Simulation summary

tetragonal ordered Hf2.5Ti0.5In2 (P4/mmm) | DFT (r2SCAN) | states at the Fermi level: 0.77 per eV per atom
hexagonal Zr-Pd-In compound ZrPdIn (P63/mmc) | DFT (r2SCAN) | states at the Fermi level: 0.50 per eV per atom